Computed values

TaAs, (100)-oriented slab, thickness ≈ 9 Å, Ge substituted for the outermost As by GGA-PBE => density of states within about 0.2 eV of the Fermi energy 0.649 states/eV per atom
Ge<sub>5</sub>SiN<sub>8</sub> (I-4, #82), Sb replacing Ge (site 2 of 2), sublattice concentration 1/10 by GGA-PBEsol (remark: doubtful: it includes the strain energy of another functional's geometry) => substitutional energy 3.97 eV
FeCo<sub>2</sub>NiPd<sub>4</sub> (Pm, #6) by GGA-PBEsol => magnetization M 1.06 μB/atom
SiC<sub>2</sub> (11-20) (P-3m1, #164), film 8.7 angstroms in thickness by GGA-PBE => electron work function 4.75 eV